Simulation summary

formula & space group & method & calculated E_g in the Hubbard-I limit (zero or 4f-level-limited) [eV] \\
\hline
SmScS₂ & R3̄m & PBEsol with Hubbard-I f levels & 0.00 \\
samarium(II) sulfide & Fm3̄m & PBEsol with Hubbard-I f levels & 0.00 \\